Task: estimate the ωB97X-D3(BJ) result for gaseous MoOI2⁻ (doublet, anion of: diiodooxomolybdenum).
Answer: zero-point vibrational energy 0.114 eV

Task: estimate the ωB97X-D3(BJ) result for gaseous Se(CF3) (name: (trifluoromethyl)selenium).
Answer: zero-point vibrational energy 0.378 eV, ω_min (harmonic) 183 cm^-1 and highest harmonic frequency ω_max 1186 cm^-1

Q: What does ωB97X-D3(BJ) give for gaseous HfEtCl3⁺ (doublet, cation of: trichloro(ethyl)hafnium)?
A: The zero-point vibrational energy is 1.788 eV.

Q: What does ωB97X-D3(BJ) give for gaseous Mo(NtBu)H2⁻ (quartet, anion of: (tert-butylimido)dihydridomolybdenum)?
A: The zero-point vibrational energy is 3.687 eV.

Q: What does ωB97X-D3(BJ) give for gaseous ZnCl(NH2)⁺ (doublet, cation of: amidochlorozinc)?
A: The zero-point vibrational energy is 0.686 eV, the ω_min (harmonic) is 100 cm^-1 and the highest harmonic frequency ω_max is 3531 cm^-1.

Task: estimate the ωB97X-D3(BJ) result for gaseous ZrF4(thf)⁺ (doublet, in loosely held pieces, cation of: tetrafluoro(tetrahydrofuran)zirconium).
Answer: zero-point vibrational energy 3.361 eV

Task: estimate the ωB97X-D3(BJ) result for gaseous GeI2⁺ (doublet, cation of: diiodogermylene).
Answer: zero-point vibrational energy 0.039 eV

Task: estimate the ωB97X-D3(BJ) result for gaseous Al(C5Me5)Me⁻ (singlet, rearranged, anion of: methyl(pentamethylcyclopentadienyl)aluminium).
Answer: zero-point vibrational energy 6.951 eV

Q: What does ωB97X-D3(BJ) give for gaseous SbHBr2⁺ (doublet, rearranged, cation of: dibromohydridoantimony)?
A: The zero-point vibrational energy is 0.232 eV.

Task: estimate the ωB97X-D3(BJ) result for gaseous MgEt(OH)⁺ (doublet, cation of: ethyl(hydroxo)magnesium).
Answer: zero-point vibrational energy 2.018 eV

Q: What does ωB97X-D3(BJ) give for gaseous Ru(O)H⁺ (triplet, cation of: hydridooxoruthenium) (remark: a ground state's spin is unsure)?
A: The zero-point vibrational energy is 0.242 eV.

Q: What does ωB97X-D3(BJ) give for gaseous LaH(NHMe)2 (name: hydridobis(methylamido)lanthanum)?
A: The zero-point vibrational energy is 3.000 eV.